Simulation summary

- RuCo$_{2}$NiSi$_{8}$ (Cmmm, orthorhombic), (001) plane strained biaxially by +2%, remaining dimensions unchanged: DFT-PBEsol density of states N(E) averaged over approximately E$_{F}$ ± 0.4 eV 0.364 states/eV per atom, energy relative to the unstrained structure 12.46 meV per atom, mean biaxial stress (tension positive) 7.173 GPa
- NbRu$_{3}$O$_{8}$ (Cmmm, orthorhombic): DFT-r2SCAN density of states N(E) averaged over approximately E$_{F}$ ± 0.4 eV 0.501 states/eV per atom
- Hf$_{2}$Ti$_{5}$N$_{7}$ (C2/m, monoclinic), C2/m ordering, 48% unlike pairs: DFT-PBEsol density of states N(E) averaged over approximately E$_{F}$ ± 0.4 eV 0.411 states/eV per atom, E$_{rel}$ (reference: C2/m ordering, 52% unlike pairs) -1.368 meV per atom
- Mn$_{2}$GaAl (Pmmm, orthorhombic), spin-unpolarized: DFT (LDA) density of states N(E) averaged over approximately E$_{F}$ ± 0.4 eV 1.808 states/eV per atom
- InVSe4 (P21/c), no spin: WC density of states N(E) averaged over approximately E$_{F}$ ± 0.4 eV 0.689 states/eV per atom
- NbAl$_{5}$ (R-3c, rhombohedral): r2SCAN+rVV10 density of states N(E) averaged over approximately E$_{F}$ ± 0.4 eV 0.270 states/eV per atom
- Ti3W3Al2C4 (P-3m1), -2.25% biaxial strain in the (10-10) plane: DFT-PBE density of states N(E) averaged over approximately E$_{F}$ ± 0.4 eV 0.341 states/eV per atom, energy relative to the unstrained structure 17.43 meV per atom, mean biaxial stress (tension positive) -10.44 GPa
- TiW$_{2}$AlCo$_{8}$ (P3m1, trigonal): rev-vdW-DF2 density of states N(E) averaged over approximately E$_{F}$ ± 0.4 eV 1.377 states/eV per atom, near-E$_{F}$ spin polarization -4.41 %, largest atomic spin magnetic moment 0.598 μB
- VIrS4 (P21/c), at 5 GPa: DFT (LDA) density of states N(E) averaged over approximately E$_{F}$ ± 0.4 eV 0.577 states/eV per atom, near-E$_{F}$ spin polarization 10.22 %, largest atomic spin magnetic moment 0.843 μB
- W4GeSi7 (Amm2): SCAN density of states N(E) averaged over approximately E$_{F}$ ± 0.4 eV 0.102 states/eV per atom
- TiIrSi (Pnma, orthorhombic), under uniaxial strain of +3.6% in the [010] direction: DFT-PBE density of states N(E) averaged over approximately E$_{F}$ ± 0.4 eV 0.657 states/eV per atom
- Sn$_{4}$S$_{7}$Te (P3m1, trigonal): vdW-DF-C09 density of states N(E) averaged over approximately E$_{F}$ ± 0.4 eV 0.146 states/eV per atom
- Ni3P (I-4): vdW-DF-cx density of states N(E) averaged over approximately E$_{F}$ ± 0.4 eV 0.645 states/eV per atom
- Au6AsPO8 (P23): vdW-DF (remark: doubtful) density of states N(E) averaged over approximately E$_{F}$ ± 0.4 eV 0.279 states/eV per atom
- pyrite-type platinum diantimonide (Pa-3, cubic), (001)-plane biaxial strain: +1%: DFT-r2SCAN density of states N(E) averaged over approximately E$_{F}$ ± 0.4 eV 0.151 states/eV per atom, energy relative to the unstrained structure 3.849 meV per atom, mean biaxial stress (tension positive) 2.622 GPa
- CuIn$_{5}$O$_{8}$ (F-43m, cubic), under uniaxial strain of +1.5% in the [001] direction: DFT-PBEsol density of states N(E) averaged over approximately E$_{F}$ ± 0.4 eV 0.216 states/eV per atom
- Mo3ReS8 (P-6m2), at 1 GPa: SCAN density of states N(E) averaged over approximately E$_{F}$ ± 0.4 eV 0.234 states/eV per atom
- TiRh2CuAl8 (Cmmm), -1.5% uniaxial strain along [001]: DFT-PBE density of states N(E) averaged over approximately E$_{F}$ ± 0.4 eV 0.393 states/eV per atom, energy relative to the unstrained structure 2.530 meV per atom, uniaxial tensile stress (negative in compression) -2.870 GPa
- SrCa$_{3}$Si$_{8}$ (C222, orthorhombic), under uniaxial strain of -2.4% in the [010] direction: DFT-r2SCAN density of states N(E) averaged over approximately E$_{F}$ ± 0.4 eV 0.270 states/eV per atom, uniaxial tensile stress (negative in compression) -3.645 GPa
- Si8C7Ge (Pm): DFT-r2SCAN density of states N(E) averaged over approximately E$_{F}$ ± 0.4 eV 0.072 states/eV per atom
- GaAlNSb (P3m1, trigonal): DFT-PBE (remark: doubtful) density of states N(E) averaged over approximately E$_{F}$ ± 0.4 eV 0.280 states/eV per atom
- ZrTi$_{3}$V$_{2}$N$_{6}$ (Pmm2, orthorhombic), (001)-plane biaxial strain: -0.8%: DFT-PBE density of states N(E) averaged over approximately E$_{F}$ ± 0.4 eV 0.563 states/eV per atom
- CaAgCoAs$_{2}$ (I-4m2, tetragonal): AM05 density of states N(E) averaged over approximately E$_{F}$ ± 0.4 eV 0.735 states/eV per atom, largest atomic spin magnetic moment 1.111 μB
- Ge$_{4}$WPbO$_{8}$ (P2/m, monoclinic), cell parameters taken from Ge$_{4}$WSnO$_{8}$: DFT-PBE density of states N(E) averaged over approximately E$_{F}$ ± 0.4 eV 0.240 states/eV per atom